Task: estimate the DFT-PBEsol result for a single Pd adatom on Hf(0001).
Answer: adatom–Hf bond length (shortest) at the lowest-barrier diffusion transition state 2.56 angstrom, adatom z coordinate at the saddle point of the easiest hop, with the clean surface's topmost atom at z = 0 1.89 angstrom and absolute value of the Hirshfeld-projected spin moment on the adatom, easiest-hop TS 0.00 Bohr magnetons